tin(IV) oxide, isolated sheet, two layers, parallel, O over O | DFT (PBEsol) | ionisation energy: 8.31 eV
indium(II) selenide, isolated sheet, two layers, parallel, Se over a hollow | HSE06 hybrid DFT | ionisation energy: 6.05 eV
In2TeSe, isolated sheet, two layers, parallel, Se over a hollow | DFT (PBE) (remark: doubtful) | ionisation energy: 5.04 eV
germanium carbide, isolated sheet, two layers, parallel, C over a hollow | revTPSS (remark: doubtful) | ionisation energy: 4.95 eV
tungsten(IV) sulfide, isolated sheet, two layers, turned 180°, S over S | HSE06 hybrid DFT | ionisation energy: 5.92 eV
SnSb2Te4, isolated sheet | rev-vdW-DF2 | ionisation energy: 5.11 eV
indium(II) sulfide, isolated sheet, two layers, turned 180°, S over S | HSE06 hybrid DFT | ionisation energy: 6.72 eV
InAlO3, isolated sheet | PBE+D3(BJ) (remark: doubtful) | ionisation energy: 7.93 eV
PbBr2, sheet, two layers, parallel, Br over a deeper Br | r2SCAN meta-GGA | ionisation energy: 7.21 eV
tungsten(IV) telluride, isolated sheet | r2SCAN+rVV10 | ionisation energy: 4.88 eV
stannic sulfide, isolated sheet, two layers, parallel, S over Sn | rVV10 | ionisation energy: 6.84 eV
WSeTe, sheet, two layers, parallel, Se over a hollow | HSE03 (remark: doubtful) | ionisation energy: 4.17 eV